First-principles data

wurtzite aluminium nitride, complex formed by hafnium at the aluminum position and silicon at the aluminum position, charge -1, spin 1/2, about Cs symmetry, nucleus: Al with 4 N at 1.88 to 1.90 Å, 5.5 Å from the atom with the most spin, mean of 2 alike; PBEsol on HSE06 geometries (remark: the isotropic part lacks core polarization); isotropic ²⁷Al hyperfine coupling a 8.82 MHz; axial ²⁷Al hyperfine coupling b (A∥ = a + 2b) 0.47 MHz
sapphire (aluminum(III) oxide), mercury at the aluminum position, charge +1, spin 1, about C3 symmetry, nucleus: Al with 6 O at 1.83 to 2.03 Å, 2.82 Å from the atom with the most spin; hybrid DFT (HSE06) (remark: the isotropic part lacks core polarization); isotropic ²⁷Al hyperfine coupling a -5.56 MHz; axial ²⁷Al hyperfine coupling b (A∥ = a + 2b) 0.23 MHz